Calculated properties

formula	symmetry	case	theory	remark	total magnetic moment per cell [μ_B]	largest local spin magnetic moment μ$_{spin}$ [μ_B]
Ga$_{5}$AlP$_{6}$	P3m1	gallium-site tin (site 1 of 5), Sn doping level: 20%	PBE+D3(BJ)	doubtful	0.284	0.036